Computed values

Compound & Space group & System & Functional & Remark & Result \\
\hline
W2V2S5Te3 & P3m1 & - & HSE06+D3(BJ) & - & density of states within about 0.4 eV of the Fermi energy 0.117 states/eV per atom; degree of spin polarisation around EF 13.17 %; largest local spin magnetic moment μ_spin 1.176 μB \\
Ca2Au3Ga4Al & C222 & In substituting for Ga (site 2 of 3), 1 in 12 & GGA-PBEsol & - & density of states within about 0.4 eV of the Fermi energy 0.403 states/eV per atom \\
ScRuGa5 & P4/mmm & neutral O interstitial defect (O_i), 28-site supercell & HSE06 & - & density of states within about 0.4 eV of the Fermi energy 0.284 states/eV per atom \\
Mg2Ir2Si & P4/mbm & - & HISS & - & density of states within about 0.4 eV of the Fermi energy 0.276 states/eV per atom \\
La9ScSn2 & P4/mmm & neutral La vacancy (site 3 of 4), 24-atom cell & r²SCAN & - & density of states within about 0.4 eV of the Fermi energy 1.287 states/eV per atom \\
Pt3Al & P4/mbm & Si substituting for Pt (site 3 of 3), 1 in 24 & HSE12s & - & density of states within about 0.4 eV of the Fermi energy 0.327 states/eV per atom \\
Mg4RhAu2Ag & R-3m & - & HSE06 & - & density of states within about 0.4 eV of the Fermi energy 0.275 states/eV per atom \\
Sc7Co2S2 & Imm2 & - & HSE06 & - & density of states within about 0.4 eV of the Fermi energy 0.460 states/eV per atom \\
Cr2Ti2WC5 & R-3m & V substituting for W, 1 in 4 & GGA-PBEsol & - & density of states within about 0.4 eV of the Fermi energy 0.518 states/eV per atom; degree of spin polarisation around EF 19.71 %; M_tot per cell 8.419 μB; largest local spin magnetic moment μ_spin 1.053 μB \\
Y2Cr2C3 & C2/m & P substituting for C (PC) (3-fold site), 1-in-12 replacement & r2SCAN+rVV10 & - & density of states within about 0.4 eV of the Fermi energy 0.585 states/eV per atom \\
Zr2Pd2Ag2InAl & P-4m2 & neutral Ag-site vacancy (VAg), 32-site supercell & r2SCAN+SOC & - & density of states within about 0.4 eV of the Fermi energy 0.443 states/eV per atom \\
YSc2InN & P4/mmm & neutral Y-on-Sc antisite, 30-atom cell & vdW-DF3-opt2 & - & density of states within about 0.4 eV of the Fermi energy 0.478 states/eV per atom \\
Hf2NbC3 & I4/mmm & - & HSE06 & - & density of states within about 0.4 eV of the Fermi energy 0.181 states/eV per atom \\
Ti5Nb5Mo2 & C2/m & - & GGA-PBEsol & - & density of states within about 0.4 eV of the Fermi energy 1.443 states/eV per atom \\
LaY3Ga4 & P4/mmm & Pb substituting for Ga (PbGa), 1-in-16 replacement & r²SCAN & - & density of states within about 0.4 eV of the Fermi energy 0.474 states/eV per atom \\
Ba2Sn2S3O3 & Fmmm & - & HSE06 & doubtful & density of states within about 0.4 eV of the Fermi energy 0.195 states/eV per atom \\
Y3Ag2Si4 & C2/m & Sb substituting for Si (SbSi) (next to 2 Ag and 1 Si), 1-in-12 replacement & HSE06 & - & density of states within about 0.4 eV of the Fermi energy 0.286 states/eV per atom \\
Ti3Pt & Pm-3n & - & AM05 & - & density of states within about 0.4 eV of the Fermi energy 1.251 states/eV per atom \\
D019 Ti3Sn & - & - & HSEsol+SOC & - & density of states within about 0.4 eV of the Fermi energy 0.785 states/eV per atom \\
Fe4CoNi15 & P4/mmm & - & r²SCAN & - & density of states within about 0.4 eV of the Fermi energy 0.715 states/eV per atom; degree of spin polarisation around EF -62.51 %; largest local spin magnetic moment μ_spin 3.197 μB \\
Ge9C & R3m & Al substituting for Ge (AlGe) (site 8 of 9), 1-in-36 replacement & r²SCAN & - & density of states within about 0.4 eV of the Fermi energy 0.100 states/eV per atom \\
Hf6VSb2 & P31m & neutral Hf-site vacancy (v_Hf) (14-fold site), 27-site supercell & r2SCAN+rVV10 & - & density of states within about 0.4 eV of the Fermi energy 0.695 states/eV per atom \\
Ba5Pd2Au & Fmmm & neutral Au vacancy, 32-atom cell & r²SCAN & - & density of states within about 0.4 eV of the Fermi energy 0.743 states/eV per atom \\
La4Au3Ag & Pm & Cd substituting for Ag (CdAg), 1-in-4 replacement & GGA-PBEsol & - & density of states within about 0.4 eV of the Fermi energy 0.906 states/eV per atom \\
HfRh6Sb & P4/mmm & neutral Sb-site vacancy (VSb), 32-site supercell & optB86b-vdW & - & density of states within about 0.4 eV of the Fermi energy 0.876 states/eV per atom \\
La2ZnGa2 & C2/m & neutral Ga-site vacancy (VGa) (9-fold site), 30-site supercell & GGA-PBEsol & - & density of states within about 0.4 eV of the Fermi energy 0.751 states/eV per atom \\
Hf6GeAs2 & P31m & Nb substituting for Hf (NbHf) (12-fold site), 1-in-18 replacement & r2SCAN+D3(BJ) & - & density of states within about 0.4 eV of the Fermi energy 0.486 states/eV per atom \\
LaPdGa2Al4 & P4/mmm & - & GGA-PBEsol & - & density of states within about 0.4 eV of the Fermi energy 0.242 states/eV per atom \\
Sb4AsTe7 & P-3m1 & Cl substituting for Te (site 4 of 4), 14.3% Cl & rVV10 & - & density of states within about 0.4 eV of the Fermi energy 0.404 states/eV per atom \\
RhPdNiAl & F-43m & - & r2SCAN+rVV10 & - & density of states within about 0.4 eV of the Fermi energy 0.816 states/eV per atom; degree of spin polarisation around EF -69.12 %; largest local spin magnetic moment μ_spin 0.852 μB \\
Hf2MnPd9 & P4/mmm & Sc substituting for Hf (ScHf), 1-in-4 replacement & HISS & - & density of states within about 0.4 eV of the Fermi energy 0.268 states/eV per atom; degree of spin polarisation around EF -6.63 %; M_tot per cell 9.505 μB; largest local spin magnetic moment μ_spin 4.608 μB \\
palladium silicide & P31m & Co substituting for Pd (CoPd) (4-fold site), 1-in-18 replacement & GGA-PBEsol & - & density of states within about 0.4 eV of the Fermi energy 0.300 states/eV per atom \\